A Zr atom (in C7H11NZr; bonded to N and 5 C, and to 3 O of the surface) of the adsorbed product of the step O-H* + O-Zr(C5H5)(NMe2)2* → (O)2Zr(C5H5)(NMe2)* + HNMe2 (earlier: ZrCp(NMe2)3 binds at O-H and loses NMe2 as HNMe2) on OH-terminated amorphous InGaZnO4 (6.9 OH nm⁻²) (at a coverage of 0.86/nm²) was studied in r2SCAN+rVV10 (remark: one small patch, and a learned potential made the glass; the surface is metastable, as it has a lower form; the product may have lower forms), where its Zr–N bond length equals 2.42 Å, its smallest bond length d(Zr–C) equals 2.53 Å, its longest Zr-C bond distance equals 2.59 Å, its min. Zr-O bond length (to surface) equals 1.88 Å, its Zr-O bond length to surface (max) equals 2.27 Å and its vertical offset Δz from the highest non-H atom of the pre-adsorption surface equals 0.6 Å.